DFT results

Pd₅ScTe (P4/mmm)
functional: r²SCAN+rVV10+SOC
mean density of states in a window of roughly ±0.4 eV centred on E_F: 0.357 states/eV per atom

Al₃NiTi₁₂ (P4/mmm), V_{Al}⁰ (site 2 of 2), cell size N_atoms = 32
functional: r2SCAN meta-GGA
mean density of states in a window of roughly ±0.4 eV centred on E_F: 1.221 states/eV per atom

Fe₃Mn₃Ge₂ (P6̄m2), Al_{Ge} (site 1 of 2), substituted fraction x = 1/6
functional: DFT (PBEsol)
mean density of states in a window of roughly ±0.4 eV centred on E_F: 0.993 states/eV per atom
spin polarization ratio near the Fermi energy: 7.52 %
total spin moment m_s of the cell: 29.48 Bohr magnetons
maximum local spin moment: 1.672 Bohr magnetons

AlWO₄ (Cmmm), Sb_{W}, substituted fraction x = 1/4
functional: DFT (PBEsol)
remark: doubtful: the average over energy may be far from the value at the Fermi level itself, and can even change the other way
mean density of states in a window of roughly ±0.4 eV centred on E_F: 0.242 states/eV per atom